DFT results

- B1 vanadium monocarbide: DFT (r2SCAN) electronic DOS in a window of about ±0.2 eV centered on the Fermi energy 0.540 states/eV per atom, average electron speed at the Fermi level 4.868 10⁵ m/s, Hill-averaged shear modulus G_H 230.3 GPa, VRH-averaged elastic modulus E 558.7 GPa, elastic stiffness c11 670.1 GPa, elastic stiffness c12 151.7 GPa [experiment: shear modulus 159 GPa, Young's modulus 431 GPa (cubic face-centered)]
- C₂Hf₄N₃Ta [No. 166], (0001) biaxial strain, ε_∥ = +2.4%, ε_⊥ = 0: TPSS electronic DOS in a window of about ±0.2 eV centered on the Fermi energy 0.288 states/eV per atom
- Ta2NbMoP4 [P3m1]: DFT (r2SCAN) electronic DOS in a window of about ±0.2 eV centered on the Fermi energy 0.299 states/eV per atom
- antiperovskite BInSc₃: DFT (PBEsol) electronic DOS in a window of about ±0.2 eV centered on the Fermi energy 1.081 states/eV per atom
- AgInSn [I4mm]: DFT (PBEsol) (remark: doubtful) electronic DOS in a window of about ±0.2 eV centered on the Fermi energy 0.459 states/eV per atom, average electron speed at the Fermi level 10.62 10⁵ m/s
- eta2-AlCu [C2/m]: TPSS electronic DOS in a window of about ±0.2 eV centered on the Fermi energy 0.205 states/eV per atom
- C₂MgNb [No. 123]: DFT (PBE) electronic DOS in a window of about ±0.2 eV centered on the Fermi energy 0.486 states/eV per atom, average electron speed at the Fermi level 4.634 10⁵ m/s
- HMn₂N [No. 166], using the Mn₂NF cell parameters: DFT (r2SCAN) electronic DOS in a window of about ±0.2 eV centered on the Fermi energy 0.613 states/eV per atom, average electron speed at the Fermi level 2.395 10⁵ m/s, spin polarisation near the Fermi level -6.84 %, largest atomic spin magnetic moment 3.967 μ_B
- ScTiInC [P-6m2]: DFT (PBE) electronic DOS in a window of about ±0.2 eV centered on the Fermi energy 0.608 states/eV per atom
- ordered Ni₂In₁.₅Al₁.₅ [No. 10], uniaxial [100] strain of -2.4%: PW91 electronic DOS in a window of about ±0.2 eV centered on the Fermi energy 0.318 states/eV per atom
- AgSbSe2 [P4/mmm]: DFT (r2SCAN) electronic DOS in a window of about ±0.2 eV centered on the Fermi energy 0.269 states/eV per atom, average electron speed at the Fermi level 4.011 10⁵ m/s
- CGe₄Si₄Zr [No. 8]: DFT (PBEsol) (remark: doubtful) electronic DOS in a window of about ±0.2 eV centered on the Fermi energy 0.346 states/eV per atom